DFT results

r2SCAN meta-GGA predicts that Ag3CrFO4 in P-43m, No. 215 has a mean Bader charge on silver atoms of 0.79 e, a mean Bader charge on chromium atoms of 2.15 e, a mean Bader charge on oxygen atoms of -0.94 e and a mean Bader charge on fluorine atoms of -0.75 e.
r²SCAN+U predicts that Cs2O3Pu in Cmc2_1, No. 36 has a mean Bader charge on cesium atoms of 0.82 e, a mean Bader charge on plutonium atoms of 2.28 e and a mean Bader charge on oxygen atoms of -1.31 e.
r2SCAN meta-GGA predicts that Bi2Hf6Zn in P-62m, No. 189 has a mean Bader charge on hafnium atoms of 0.85 e, a mean Bader charge on zinc atoms of -1.74 e and a mean Bader charge on bismuth atoms of -1.69 e.
r2SCAN meta-GGA gives Ca3Pd7Cu2 in R-3m a mean Bader charge on calcium atoms of 1.41 e, a mean Bader charge on palladium atoms of -0.61 e and a mean Bader charge on copper atoms of 0.02 e.
r2SCAN meta-GGA gives Zr6Bi2Sb in P-62m a mean Bader charge on zirconium atoms of 0.90 e, a mean Bader charge on bismuth atoms of -1.69 e and a mean Bader charge on antimony atoms of -2.04 e.
r2SCAN meta-GGA predicts that CuNi2Sr2 in Immm, No. 71 has a mean Bader charge on strontium atoms of 1.22 e, a mean Bader charge on nickel atoms of -0.88 e and a mean Bader charge on copper atoms of -0.67 e.
r2SCAN meta-GGA predicts that O7SiV2 in P6_3/m, No. 176 has a mean Bader charge on vanadium atoms of 2.33 e, a mean Bader charge on silicon atoms of 3.36 e and a mean Bader charge on oxygen atoms of -1.15 e.
r2SCAN meta-GGA gives CeAm2N3 in Immm a mean Bader charge on cerium atoms of 1.86 e, a mean Bader charge on americium atoms of 1.59 e and a mean Bader charge on nitrogen atoms of -1.68 e.